DFT results

SiO₂(101) (α-cristobalite, 4.9 single silanols/nm²), band of the O-H stretch of OH bonded to Hf (the 3rd highest in wavenumber of 3 such; one mode per cell) at the reacting site before the step Hf-O-H* + AlMe3 → Hf-O-AlMe2* + CH4 (earlier: HfCl4 binds at O-H and loses Cl as HCl, then H2O replaces the grafted group's Cl with OH, releasing HCl (three times)), 1.6 nm² cell by rev-vdW-DF2 (remark: such values missed their lab check in r2SCAN+rVV10) => vibrational frequency in the harmonic approximation 3683 cm^-1